First-principles data

## gaseous Rh(MeCp)(chd), 10 Pa in 100 Pa of N2, chd: 1,3-cyclohexadiene
unimolecular rate theory on r2SCAN-D4//PBE0-D3(BJ) results
remark: the same calculation in ωB97M-V missed its lab check on main-group rates; faster routes may be missing; the fastest channel needs a change of spin, so may be far slower
lg(k$_{upper}$ / s⁻¹) at 100 °C, one-step unimolecular decomposition, sum over channels: -28.4
lg(k$_{upper}$ / s⁻¹) at 200 °C, one-step unimolecular decomposition, sum over channels: -18.0
lg(k$_{upper}$ / s⁻¹) at 300 °C, one-step unimolecular decomposition, sum over channels: -11.2
lg(k$_{upper}$ / s⁻¹) at 400 °C, one-step unimolecular decomposition, sum over channels: -6.4
temperature where the upper bound to the summed rate of one-step unimolecular decomposition pathways equals 0.01 s⁻¹: 535 °C

## bare (110) face of tungsten, reaction HfCl4 → HfCl3* + Cl* at a full inhibitor layer of pyrrole (bound by pyrrole → C4H4N* + ½ H2; 4.7 per nm²), 1.48 nm² periodic slab, gas held at 10 Pa
transition-state theory on r2SCAN+rVV10 results
remark: not checked against measurements; the product can fall back, so it assumes a further step that takes 1 s; with estimated vibrations
log10 of the net rate per site in s⁻¹ at 150 °C, ignoring competing reactions: -18.4
log10 of the net rate per site in s⁻¹ at 250 °C, ignoring competing reactions: -17.5
log10 of the net rate per site in s⁻¹ at 350 °C, ignoring competing reactions: -16.9

## gas-phase dissociative electron attachment e⁻ + GeH(OMe)3 → GeH(OMe)2⁻ + OCH3
ωB97M-V//ωB97X-D3(BJ) results
remark: not checked against measurements
thermodynamic threshold (T = 0 K): 1.67 eV

## Al(C2H5)F2 adsorbed on Al-terminated RuAl(100)
rev-vdW-DF2 results
shortest Al-Ru distance (adsorbate Al, surface Ru): 2.59 Å
minimum Al(ads)-Al(surf) bond distance: 2.69 Å
shortest F-Al distance (adsorbate F, surface Al): 1.88 Å
d_Al–C of the adsorbed species: 1.97 Å
d_C–C of the adsorbed species: 1.54 Å
d_Al–F of the adsorbed species: 1.84 Å

## (Ca, Ge)-codoped w-AlN with Ca on 8.33% and Ge on 8.33% of cation sites, fully relaxed, single Al$_{40}$Ca$_4$Ge$_4$N$_{48}$ SQS, single domain
r2SCAN results
remark: not checked against measurements
piezoelectric tensor component e$_{33}$: 1.38 C/m²
piezoelectric tensor component e$_{31}$: -0.52 C/m²
piezoelectric tensor component e$_{15}$: -0.35 C/m²
e31,f: -0.96 C/m²

## hexagonal TaN in P$\bar{6}$m2, no. 187, decohesion between adjacent (11$\bar{2}$0) planes, WC structure, interlayer spacing of 1.47 Å at the cut, mixed Ta/N termination on both faces
r2SCAN+rVV10 on r2SCAN geometries results
remark: not checked against measurements; r2SCAN probably overstates the clean faces' magnetism
relaxed cleavage energy (sum over both faces, 1×1 cell): 7.53 J m-2
unrelaxed cleavage energy (total for both faces): 8.67 J m-2
critical stress σ$_c$ for rigid cleavage, estimated at the r²SCAN peak-stress opening: 69.8 GPa

## pair of neutral Se and Pd atoms in vacuum, lowest electronic state found, unrestricted calculation
scalar-relativistic r2SCAN results
N↑ − N↓ at 1.5 Å separation: 2
N↑ − N↓ at 1.6 Å separation: 2
N↑ − N↓ at 1.8 Å separation: 2
N↑ − N↓ at 2 Å separation: 2

## reaction OCH$_3$(g) + e⁻ → CH$_3$⁺(g) + O⁻(g) + e⁻, parent molecule: methoxy radical
CCSD(T)//ωB97X-D3(BJ) results
remark: not checked against measurements
thermodynamic threshold (T = 0 K): 12.18 eV

## tetragonal (P42/nmc) HfO2 with Y on 12.5% of the cation sites and compensating vacancies on 3.12% of the O sites, stress-free, one quasi-random Hf28Y4O62 cell
HSE06 results
remark: not checked against measurements; the tetragonal cell is distorted, and is tetragonal only on average
shortest cell edge in the pseudocubic setting: 5.112 Å
intermediate pseudo-cubic cell parameter: 5.114 Å
length of the longest pseudocubic cell edge: 5.140 Å

## Al replacing Ti at the (011) twin boundary in C54-phase TiSi$_2$, most stable site, one solute atom per 1.13 nm², with a the shortest axis and c the longest
r2SCAN results
closest Al-Si separation at the solute atom: 2.70 Å
closest Al-Ti separation at the solute atom: 2.99 Å
Bader charge of the Al solute: 1.64 e
Voronoi atomic volume of segregated Al: 16.1 Å^3

## rhombohedral BaTiO3 in R3m, Cu on Ti's site, with the pure elements as reservoirs
HSE06 results
remark: a hybrid suits this metal reservoir poorly; not checked against measurements
formation energy with the Fermi level at midgap: 8.32 eV
q minimizing the formation energy E$_f$(q) at E$_F$ = E$_g$/2 above the VBM: -2 e
charge-state -1 formation energy (E$_F$ at the VB maximum): 11.60 eV
charge-state -2 formation energy (E$_F$ at the VB maximum): 12.61 eV
charge-state -3 formation energy (E$_F$ at the VB maximum): 15.72 eV

## H$_2$SO$_4$-facilitated splitting of the Si–N linkage of Si(OH)$_3$-NH$_2$ (a molecular model of silicon nitride) by water in aqueous media, associative route in 1 M pre-associated etchant with 3 extra explicit solvent waters
ωB97M-V/SMD//B3LYP-D4 results
remark: this method missed its lab check
electronic energy of the pre-reaction complex with respect to the separated reactants: -79.2 kJ mol⁻¹
electronic energy of the first transition state (Si-O bond formation) relative to the separated reactants: -82.0 kJ mol⁻¹
electronic energy of formation of the first intermediate (adduct) from the isolated reactants: -99.0 kJ mol⁻¹
electronic energy of the second saddle point (H transfer) relative to the separated-reactant asymptote: -85.8 kJ mol⁻¹
relative electronic energy of the second intermediate (adduct, separated reactants set to zero): -94.1 kJ mol⁻¹
ΔE$_{el}$(TS3, Si–N cleavage + H transfer) vs. separated reactants: -69.0 kJ mol⁻¹